First-principles data

HgSn2Pb2Se5 (space group Cm) by BEEF-vdW → theoretical band gap 0.63 eV
Ga2Na2OSe3 (space group C2), +1% uniaxial strain along [010] by PBEsol → volume 22.1 Å³/atom
Zn2InGa3O8 (space group R-3m) by DSH → theoretical smallest direct gap 5.116 eV
Au4Se4IBr3 (space group P1) by PBEsol+SOC (remark: doubtful: it includes the strain energy of another functional's geometry) → energy of formation -0.14 eV/atom